DFT-LDA gives a (111)-oriented BaTiO3/BaSnO3 perovskite superlattice (alternating 2 and 2 cation planes, zero stress) (remark: not checked against measurements) a total energy minus the combined energy of 0.5 BaTiO3 and 0.5 BaSnO3, each in the perovskite structure of -4.8 meV per formula unit.